First-principles data

At the r2SCAN with hybrid band edges level, an a-Hf$_{0.7}$B$_{0.3}$O$_{1.59}$N$_{0.18}$ gate dielectric on GaN (remark: a learned potential made the glass) shows a valence-band offset ΔE$_{v}$ (barrier for holes) of 0.569 eV.
At the r2SCAN with HSE06 band edges level, crystalline Os3V on amorphous ZrO2 with 7 O/nm² between them (remark: a learned potential made the glass; doubtful) shows a p-type Schottky barrier height of 2.974 eV.
According to r2SCAN with HSE06 band edges, a largely disordered BeMo electrode on a-HfO$_{2}$, with 4.5 interfacial O atoms per nm² (remark: a learned potential made the glass; doubtful) has a p-type Schottky barrier height of 3.926 eV.
At the r2SCAN with hybrid band edges level, an a-Zn$_{0.6}$Si$_{0.4}$O$_{1.4}$ gate dielectric on 4H-SiC (remark: a learned potential made the glass) shows a valence-band offset ΔE$_{v}$ (barrier for holes) of 2.485 eV.
At the r2SCAN with HSE06 band edges level, crystalline Mo3Cr on amorphous HfO2 (remark: a learned potential made the glass; doubtful) shows a p-type Schottky barrier height of 3.977 eV.
At the r2SCAN with HSE06 band edges level, a crystalline Zr$_{3}$TiN$_{4}$ electrode on a-ZrO$_{2}$, with 2 interfacial O atoms per nm² (remark: a learned potential made the glass; doubtful) shows a p-type Schottky barrier height of 3.862 eV.
At the r2SCAN with HSE06 band edges level, a crystalline CuPt electrode on a-ZrO$_{2}$, with 4.5 interfacial O atoms per nm² (remark: a learned potential made the glass; doubtful) shows a p-type Schottky barrier height of 2.24 eV.
At the r2SCAN with HSE06 band edges level, a crystalline MoZrC$_{2}$ electrode on a-HfO$_{2}$, with 2 interfacial O atoms per nm² (remark: a learned potential made the glass; doubtful) shows a p-type Schottky barrier height of 4.006 eV.
According to r2SCAN with hybrid band edges, amorphous Zn0.7Sc0.3O1.15 on 4H-SiC (remark: a learned potential made the glass) has a valence-band offset ΔE$_{v}$ (barrier for holes) of 1.868 eV.
According to r2SCAN with HSE06 band edges, largely disordered PbW on amorphous ZrO2 with 2 O/nm² between them (remark: a learned potential made the glass; doubtful) has a p-type Schottky barrier height of 3.713 eV.
According to r2SCAN with HSE06 band edges, a Bi$_{3}$W electrode on a-Al$_{2}$O$_{3}$ (remark: a learned potential made the glass; doubtful) has a p-type Schottky barrier height of 4.119 eV.
At the r2SCAN with HSE06 band edges level, crystalline Ag3Ni on amorphous HfO2 (remark: a learned potential made the glass; doubtful) shows a p-type Schottky barrier height of 3.595 eV.
According to r2SCAN with HSE06 band edges, a largely disordered Al$_{3}$Lu electrode on a-ZrO$_{2}$, with 4.5 interfacial O atoms per nm² (remark: a learned potential made the glass; doubtful) has a p-type Schottky barrier height of 4.343 eV.
According to r2SCAN with HSE06 band edges, crystalline TiW on amorphous HfO2 with 2 O/nm² between them (remark: a learned potential made the glass; doubtful) has a p-type Schottky barrier height of 4.114 eV.
At the r2SCAN with hybrid band edges level, an a-P$_{0.5}$Sc$_{0.5}$O$_{1.22}$N$_{0.52}$ gate dielectric on 4H-SiC (remark: a learned potential made the glass) shows a valence-band offset ΔE$_{v}$ (barrier for holes) of 1.007 eV.
At the r2SCAN with hybrid band edges level, an a-Zr$_{0.8}$Al$_{0.2}$O$_{1.38}$N$_{0.35}$ gate dielectric on GaN (remark: a learned potential made the glass) shows a valence-band offset ΔE$_{v}$ (barrier for holes) of 0.302 eV.
According to r2SCAN with HSE06 band edges, largely disordered PbY on amorphous Al2O3 with 2 O/nm² between them (remark: a learned potential made the glass; doubtful) has a p-type Schottky barrier height of 4.751 eV.
According to r2SCAN with HSE06 band edges, a crystalline Zr$_{3}$Ta electrode on a-ZrO$_{2}$, with 4.5 interfacial O atoms per nm² (remark: a learned potential made the glass; doubtful) has a p-type Schottky barrier height of 4.169 eV.
According to r2SCAN with hybrid band edges, amorphous Sn0.9Ta0.1O2.05 on GaN (remark: a learned potential made the glass) has a valence-band offset ΔE$_{v}$ (barrier for holes) of 1.086 eV.
According to r2SCAN with hybrid band edges, an a-Be$_{0.6}$Ga$_{0.4}$O$_{1.2}$ gate dielectric on 4H-SiC (remark: a learned potential made the glass) has a valence-band offset ΔE$_{v}$ (barrier for holes) of 2.822 eV.
According to r2SCAN with HSE06 band edges, a crystalline NbW electrode on a-ZrO$_{2}$, with 2 interfacial O atoms per nm² (remark: a learned potential made the glass; doubtful) has a p-type Schottky barrier height of 3.929 eV.
According to r2SCAN with HSE06 band edges, crystalline HfZrN2 on amorphous HfO2 with 7 O/nm² between them (remark: a learned potential made the glass; doubtful) has a p-type Schottky barrier height of 3.621 eV.
At the r2SCAN+rVV10 with HSE06 band edges level, the cubic TmMg (110)/rhombohedral Bi$_{2}$Se$_{3}$ (0001) contact (remark: this method failed a lab check: a barrier's change between two metals on one substrate; 4f levels left out) shows a p-type Schottky barrier height of 0.96 eV.
At the r2SCAN with HSE06 band edges level, a crystalline AuNb electrode on a-Al$_{2}$O$_{3}$, with 4.5 interfacial O atoms per nm² (remark: a learned potential made the glass; doubtful) shows a p-type Schottky barrier height of 3.628 eV.
At the r2SCAN with HSE06 band edges level, a crystalline Nb$_{3}$Mo electrode on a-Al$_{2}$O$_{3}$ (remark: a learned potential made the glass; doubtful) shows a p-type Schottky barrier height of 4.28 eV.
According to r2SCAN with HSE06 band edges, an Y$_{3}$Ag electrode on a-Al$_{2}$O$_{3}$ (remark: a learned potential made the glass; doubtful) has a p-type Schottky barrier height of 4.86 eV.
According to r2SCAN with HSE06 band edges, crystalline Mo3ZrN4 on amorphous Al2O3 with 7 O/nm² between them (remark: a learned potential made the glass; doubtful) has a p-type Schottky barrier height of 2.775 eV.
At the r2SCAN with hybrid band edges level, an a-Nb$_{0.6}$Si$_{0.4}$O$_{1.4}$N$_{0.6}$ gate dielectric on GaN (remark: a learned potential made the glass) shows a valence-band offset ΔE$_{v}$ (barrier for holes) of 0.351 eV.
According to r2SCAN with HSE06 band edges, a Cd$_{3}$Co electrode on a-Al$_{2}$O$_{3}$ (remark: a learned potential made the glass; doubtful) has a p-type Schottky barrier height of 4.375 eV.
At the r2SCAN with HSE06 band edges level, a crystalline Ta$_{3}$HfN$_{4}$ electrode on a-Al$_{2}$O$_{3}$, with 4.5 interfacial O atoms per nm² (remark: a learned potential made the glass; doubtful) shows a p-type Schottky barrier height of 3.656 eV.
According to r2SCAN with HSE06 band edges, a PbRu electrode on a-SiO$_{2}$ (remark: a learned potential made the glass; doubtful) has a p-type Schottky barrier height of 5.164 eV.
According to r2SCAN with HSE06 band edges, largely disordered Zr3Pt on amorphous HfO2 with 2 O/nm² between them (remark: a learned potential made the glass; doubtful) has a p-type Schottky barrier height of 4.369 eV.